Computed values

We ran rev-vdW-DF2//r2SCAN+rVV10 on SiH2Cl2 adsorbed on Si(111), with one CH3 on each top Si atom (coverage 0.87 per nm², intact) (remark: not checked against measurements) and found that its adsorption energy (negative if bound) is -0.25 eV. We ran r²SCAN on an O atom (neighbours Zn at 1.86 Å (which has 3 O), Zn at 1.93 Å (4 O), Zn at 1.94 Å (4 O); 3.38 Å from the defect) at an O vacancy holding one H (charge -1; as H on metal; the missing O was bonded to 2 In and 1 Zn; nearest metals Ga at 1.1 Å, Zn at 1.8 Å, Zn at 2.0 Å, In at 3.3 Å and Zn at 3.4 Å) in amorphous multicomponent oxide with In, Ga and Zn cations in a mole ratio of 3:1:1 (remark: not checked against measurements; a learned potential made the glass; it may ionize in a larger cell; metals trap two of the electrons, and in HSE06 such forms are almost never as stable as charge +1; without the cell's charged background, about 0.2 eV higher per unit of positive charge; with the core hole its sign may differ) and found that its initial-state O 1s binding-energy shift (relative to its element's mean in the defect-free film) is -0.47 eV and its initial-state O 1s binding-energy shift (relative to the same atom without the defect) is -0.85 eV. When the complex formed by a B dopant on a C site and a B dopant on a Si site in 4H-SiC (4H polytype, charge -1, spin 1/2, on the hexagonal site of Si and the quasi-cubic site of C, about Cs symmetry, nucleus: C with 4 Si at 1.88 to 1.91 Å, 3.14 Å from the atom with the most spin, mean of 2 alike) is calculated with DD-PBE0 on HSE06 geometries, the isotropic ¹³C hyperfine coupling a is 8.88 MHz, the axial ¹³C hyperfine coupling b (A∥ = a + 2b) is 3.80 MHz and the net spin on the atom (in its Voronoi cell) is 0.034 electrons. When a C dopant on an Al site in w-AlN (charge 0, spin 1/2, about Cs symmetry, nucleus: Al with 4 N at 1.87 to 1.94 Å, 2.62 Å from the atom with the most spin, mean of 2 alike) is calculated with PBEsol on HSE06 geometries (remark: the isotropic part lacks core polarization), the isotropic ²⁷Al hyperfine coupling a is 42.6 MHz and the axial ²⁷Al hyperfine coupling b (A∥ = a + 2b) is 2.26 MHz.